| Formula | Symmetry | Case | Theory | Remark | Result |
|---|---|---|---|---|---|
| trigonal SrAl2Si2 | P-3m1 | (11-20) facet, 4.2 Å film | PET-OMat-S (machine-learned potential) | - | E_surf 0.72 J m⁻² |
| Ru2PSb | Pmn21 | (100) surface, 9.4 Å film | GGA-PBE | - | computed band gap 0.00 eV |
| orthorhombic Pb3CdSn2Te4Se2 | Cmmm | - | r²SCAN | doubtful: it includes the strain energy of another functional's geometry | ΔEf -0.43 eV atom⁻¹ |
| trigonal ordered In0.25Ga0.5Al0.25As | P3m1 | Sn replacing Ga (Sn_Ga) (site 1 of 2), 25% Sn | MS2 | - | computed energy gap between occupied and unoccupied states 0.000 eV |